DFT results

At the ωB97M-V with measured sublimation enthalpies level, the reaction 4/3 AlH3(N(CH3)3)(g) + 2 MoOCl3(g) → Mo(s) + MoO2Cl2(g) + 4/3 AlCl3(g) + 4/3 N(CH3)3(g) + 2 H2(g) (remark: this method missed its lab check) shows an enthalpy of reaction at 298 K of -4.61 eV.
According to ωB97M(2) with measured sublimation enthalpies, the reaction Rh(MeCp)(chd)(g) + 5/4 HCHO(g) → Rh(s) + 2 C6H6(g) + 5/4 CO(g) + 11/4 H2(g) (chd: 1,3-cyclohexadiene) (remark: the same calculation in ωB97M-V missed its lab check) has an enthalpy of reaction at 298 K of -0.07 eV.